First-principles data

reaction SiBr* → Br* + Si* on Si-terminated hexagonal MoSi2(10-11) | rev-vdW-DF2 (remark: this method missed its lab check) | activation barrier from the adsorbed reactant: 0.52 eV
Ru thermal ALD on Ru(10-11) with Ru(TMM)(CO)<sub>3</sub> as the precursor and N<sub>2</sub>H<sub>4</sub> as the co-reactant, doses: 10 Pa for 2 s then 100 Pa for 10 s, with 5 s purges, tmm: trimethylenemethane | a mean-field microkinetic model on r2SCAN+rVV10//rev-vdW-DF2 (worse than guessing on published processes) (remark: this model missed its lab check; the model has no sink for the precursor's carbon, so any that stays limits growth) | lowest temperature of the ALD window (scanned from 50 to 400 °C): 375 °C